| Crystal | Space group | Method | Remark | Mixing enthalpy with respect to C2/m Ge₂PtS₆ and C2/m Ge₂PtSe₆ [meV atom⁻¹] |
|---|---|---|---|---|
| Ge2PtSe5S | Cm | DFT (LDA) | doubtful: it includes the strain energy of another functional's geometry | 8.073 |
| Ge₂PtSe₃S₃ | Cm | r²SCAN-L | doubtful: it includes the strain energy of another functional's geometry | 14.98 |